First-principles data

Formula, Theory, Remark, Result
amorphous Hf-Zr-Ta-O (cation ratio Hf:Zr:Ta = 67:21:12), r2SCAN with HSE06's shift, a learned potential made the glass, computed Tauc band gap 5.11 eV; refractive index at 633 nm 2.133
amorphous Zr45Sc29Ta19Mg7 oxide, DFT-r2SCAN, a learned potential made the glass, dielectric constant κ (static) 20.2
amorphous Ta-doped HfO2 (9 cation % Ta), r2SCAN with HSE06's shift, a learned potential made the glass, computed Tauc band gap 5.14 eV; refractive index at 633 nm 2.105
"amorphous antimony-phosphorus-selenium-sulfur (37 at.% Sb, 15 at.% P, 26 at.% Se and 22 at.% S)", r2SCAN with HSE06's shift, "a learned potential made the glass; this method failed a lab check: Tauc gap, between like materials", computed Tauc band gap 1.18 eV
amorphous Al-Mg-O (cation ratio Al:Mg = 71:29), r2SCAN with HSE06's shift, a learned potential made the glass, computed Tauc band gap 5.05 eV; refractive index at 633 nm 1.665
"amorphous arsenic-phosphorus-selenium (7 at.% As, 13 at.% P and 80 at.% Se)", DFT-r2SCAN, a learned potential made the glass, dielectric constant κ (static) 9.52
amorphous antimony-tellurium (57 at.% Sb and 43 at.% Te), r2SCAN+rVV10, a learned potential made the glass, mass per unit volume 5.996 g/cc; Young's modulus 24.1 GPa; mean coordination number 2.81; mean bond length 2.907 angstrom; E_form 0.0440 eV atom⁻¹
amorphous In57Sn26W17 oxide, r2SCAN with HSE06's shift, a learned potential made the glass, computed Tauc band gap 3.13 eV; refractive index at 633 nm 2.097
amorphous IZO (In:Zn = 85:15), DFT-r2SCAN, a learned potential made the glass, dielectric constant κ (static) 15.1
amorphous In-Si-Sn-Ga-O (cation ratio In:Si:Sn:Ga = 49:25:19:7), r2SCAN+rVV10, a learned potential made the glass, mass per unit volume 5.594 g/cc; Young's modulus 98.1 GPa; avg. CN of cations 5.18; mean bond length 2.015 angstrom; E_form -2.10 eV atom⁻¹
amorphous Sn61Si18Ga11Zn10 oxide, r2SCAN with HSE06's shift, a learned potential made the glass, computed Tauc band gap 2.65 eV; refractive index at 633 nm 1.946
amorphous Ta56Y44 oxide, r2SCAN with HSE06's shift, a learned potential made the glass, computed Tauc band gap 4.93 eV; refractive index at 633 nm 2.049
amorphous antimony-sulfur (46 at.% Sb and 54 at.% S), r2SCAN+rVV10, a learned potential made the glass, mass per unit volume 4.273 g/cc; Young's modulus 20.2 GPa; mean coordination number 2.51; mean bond length 2.543 angstrom; E_form -0.166 eV atom⁻¹
amorphous La-doped Nb2O5 (20 cation % La), r2SCAN+rVV10, a learned potential made the glass, avg. CN of cations 5.96; mean bond length 2.104 angstrom; E_form -3.05 eV atom⁻¹
amorphous (Ga0.76Al0.24)2O3, DFT-r2SCAN, a learned potential made the glass, dielectric constant κ (static) 10.6
amorphous Y26.6Zr13.7O44.8N14.9, r2SCAN+rVV10, a learned potential made the glass, mass per unit volume 5.161 g/cc; Young's modulus 113 GPa; avg. CN of cations 5.81; mean bond length 2.248 angstrom; E_form -3.21 eV atom⁻¹
"amorphous germanium-tellurium-selenium (5 at.% Ge, 85 at.% Te and 10 at.% Se)", r2SCAN+rVV10, a learned potential made the glass, mass per unit volume 5.582 g/cc; Young's modulus 18.4 GPa; mean coordination number 2.34; E_form 0.0993 eV atom⁻¹
amorphous Nb59Ti41 oxide, r2SCAN with HSE06's shift, a learned potential made the glass, computed Tauc band gap 4.13 eV; refractive index at 633 nm 2.277
amorphous Zr21.9Hf12.3O60.5N5.3, r2SCAN with HSE06's shift, a learned potential made the glass, computed Tauc band gap 4.19 eV; refractive index at 633 nm 2.219
amorphous IGTO (In:Sn:Ga = 51:42:7), r2SCAN with HSE06's shift, a learned potential made the glass, refractive index at 633 nm 2.081
amorphous Ti-Zn-Ba-Ta-O (cation ratio Ti:Zn:Ba:Ta = 45:31:15:9), r2SCAN+rVV10, a learned potential made the glass, mass per unit volume 5.184 g/cc; Young's modulus 90.4 GPa; avg. CN of cations 5.63; mean bond length 2.153 angstrom; E_form -2.90 eV atom⁻¹
amorphous Sn-Hf-Al-O (cation ratio Sn:Hf:Al = 56:23:21), DFT-r2SCAN, a learned potential made the glass, dielectric constant κ (static) 14.3
"amorphous germanium-antimony-tellurium-selenium (38 at.% Ge, 15 at.% Sb, 21 at.% Te and 26 at.% Se)", r2SCAN with HSE06's shift, a learned potential made the glass, refractive index at 1550 nm 4.400
amorphous SiN1.222 (ρ = 2.624 g/cm³), DFT-r2SCAN, a learned potential made the glass, dielectric constant κ (static) 8.12